Calculated properties

* ordered Hf₀.₅Zr₀.₅O₂ (space group Pc), Ga_Hf-V_O associate, 2Hf+1Zr-coordinated O site (mean 2.11 Å), net spin polarization 1 μB in the +2 charge state and 0 μB in the +1 charge state: HISS (remark: such values missed their lab check) relaxation energy (charge +2, from the geometry of charge +1) 1.48 eV, Huang Rhys factor (charge +2, from the geometry of charge +1) 45, effective phonon energy (charge +2, along the +2/+1 configuration coordinate) 29 meV, relaxation energy (charge +1, from the geometry of charge +2) 1.59 eV, Huang Rhys factor (charge +1, from the geometry of charge +2) 45, effective phonon energy (charge +1, along the +2/+1 configuration coordinate) 31 meV
* rhombohedral LaAlO3 (space group R-3c), vanadium (V, which isn't a vacancy) on Al's site, net spin 2 μB at charge 0 and 3 μB at charge -1: HISS (remark: such values missed their lab check) relaxation energy (charge 0, from the geometry of charge -1) 1.11 eV, Huang Rhys factor (charge 0, from the geometry of charge -1) 21, effective phonon energy (charge 0, along the 0/-1 configuration coordinate) 46 meV, relaxation energy (charge -1, from the geometry of charge 0) 1.08 eV, Huang Rhys factor (charge -1, from the geometry of charge 0) 21, effective phonon energy (charge -1, along the 0/-1 configuration coordinate) 45 meV
* hexagonal La2O3 (space group P-3m1), Cr on La's site, net spin 0 μB at charge +3 and 1 μB at charge +2: DD-r2SCAN (remark: such values missed their lab check) relaxation energy (charge +3, from the geometry of charge +2) 1.18 eV, Huang Rhys factor (charge +3, from the geometry of charge +2) 36, effective phonon energy (charge +3, along the +3/+2 configuration coordinate) 28 meV, relaxation energy (charge +2, from the geometry of charge +3) 1.21 eV, Huang Rhys factor (charge +2, from the geometry of charge +3) 36, effective phonon energy (charge +2, along the +3/+2 configuration coordinate) 29 meV
* alpha-quartz SiO2 (space group P3221), As on Si's site next to C on O's site, net spin 1 μB at charge 0 and 0 μB at charge -1: HISS (remark: it has rearranged away from the named sites; such values missed their lab check) relaxation energy (charge 0, from the geometry of charge -1) 1.27 eV, Huang Rhys factor (charge 0, from the geometry of charge -1) 30, effective phonon energy (charge 0, along the 0/-1 configuration coordinate) 34 meV, relaxation energy (charge -1, from the geometry of charge 0) 1.27 eV, Huang Rhys factor (charge -1, from the geometry of charge 0) 28, effective phonon energy (charge -1, along the 0/-1 configuration coordinate) 37 meV